PBEsol gives CuGaGe [F-43m] a θ_D from elastic constants of 253.4 K.
PBEsol predicts that ordered Hg0.2Zn0.8S0.2Se0.8 [I-4m2] has a θ_D from elastic constants of 245.3 K.
WC gives Sr2AuAl [R3m] a θ_D from elastic constants of 131.9 K.
AM05 predicts that KBeSb [P-6m2] has a θ_D from elastic constants of 283.0 K.